DFT results

Task: estimate the PBEsol ΔSCF on r2SCAN+rVV10 geometries result for a C atom (in C12H11Mo; bonded to 2 C, and to 3 Mo of the surface) of reacted Mo(C6H6)2 (split into C12H11Mo (on Mo) and H (on Mo)) on clean Mo(110) (coverage 0.89 per nm²) (remark: its lab check passed, but had no case like this; other products may be lower).
Answer: carbon 1s electron binding energy below the Fermi level after calibration against a single experimental peak 283.79 eV